Within DFT-LDA, 2L WSe2 (3R, AbA/BcB) (under a vertical pressure of 2 GPa, sites lettered from the bottom, anions in capitals) (remark: not checked against measurements) is found to have a perpendicular distance between facing atomic planes of neighbouring layers of 2.880 Å, an electrostatic potential difference (vacuum above minus vacuum below) of -95.6 mV, an interlayer C-mode frequency (rigid-layer approximation) of 21.7 cm-1, an interlayer breathing mode of rigid layers of 35.6 cm-1, an energy separation of the two uppermost valence bands at the K point of 116 meV and a ⟨φ⟩_top − ⟨φ⟩_bottom (layer averages of the electrostatic potential at the atoms) of -91.4 mV.

Within r2SCAN+rVV10, a bilayer of α-In2Se3 (fourfold side down) on α-In2Se3 (fourfold side up) in AcBbA BaAcB stacking (sites lettered from the bottom, anions in capitals) (remark: not checked against measurements) is found to have a perpendicular distance between facing atomic planes of neighbouring layers of 3.166 Å, an interlayer C-mode frequency (rigid-layer approximation) of 11.4 cm-1 and an interlayer breathing mode of rigid layers of 21.8 cm-1.

AbC AcB-stacked antiparallel bilayer PtSe2 (under a vertical pressure of 2 GPa, sites lettered from the bottom, anions in capitals) was studied in r2SCAN+rVV10 (remark: not checked against measurements), where its perpendicular distance between facing atomic planes of neighbouring layers equals 2.728 Å, its electrostatic potential difference (vacuum above minus vacuum below) equals 112.2 mV, its interlayer C-mode frequency (rigid-layer approximation) equals 21.6 cm-1, its interlayer breathing mode of rigid layers equals 35.3 cm-1, its ⟨φ⟩_top − ⟨φ⟩_bottom (layer averages of the electrostatic potential at the atoms) equals 98.5 mV and its interlayer electron transfer (bottom to top) equals -4.52 ×10¹² cm⁻².

Within optB86b-vdW, a bilayer of PtSSe (S-Pt-Se from the bottom) on H-MoTe2 in AbA BaC stacking (sites lettered from the bottom, anions in capitals, strained to a common lattice) (remark: not checked against measurements; sensitive to the choice of valence shells) is found to have a perpendicular distance between facing atomic planes of neighbouring layers of 3.126 Å.